According to SCAN, CoCu (space group Pm-3m) has a magnetic moment of 0.88 μB per atom.
At the DFT-HSE06 level, Pd4Mg3Al (space group P4/mmm) (ordered P4/mmm structure with 50% unlike-atom pairs) (remark: doubtful: it includes the strain energy of another functional's geometry) shows an energy relative to the Im-3m order of -7.091 meV/atom.
According to DFT-r2SCAN, Pb5CdSe3Te3 (space group P3m1) has a formation energy of -0.57 eV per atom.
According to DFT-HSE06, CaAsP2 (space group P-1) has a volume of 21.5 Å³ per atom.
At the DFT-r2SCAN level, Pb2Zn3Te5 (space group R3m) (at 3 GPa) shows an electron effective mass of 0.60 electron masses.
At the PET-OMat-S (machine-learned potential) level, Bi2S2Se (space group Immm) shows a volume of 30.9 Å³ per atom.
At the DFT-HSE06 level, Ti3GaC (space group Pm-3m) (-1.5% equibiaxial strain in (001)) shows a calculated band gap of 0.00 eV.
At the DFT (LDA) level, Zr3Bi2P (space group Cmcm) (remark: doubtful: it includes the strain energy of another functional's geometry) shows a formation energy of -0.74 eV per atom.
According to RS-DDH, C10H5ClO3 (space group P-1) has a calculated band gap of 5.32 eV.
At the rVV10 level, C6H14Te5 (space group C2) (at 3 GPa) shows a calculated smallest direct gap of 1.948 eV.
According to DFT-HSE06, Ir3RhPt2 (space group P3m1) has a calculated band gap of 0.00 eV.
At the SevenNet-0 (machine-learned potential) level, TaNbN2 (space group Pmm2) (Pmm2 order with 33% unlike pairs) shows an energy relative to the Pmm2 order with 25% unlike pairs of -2.307 meV/atom.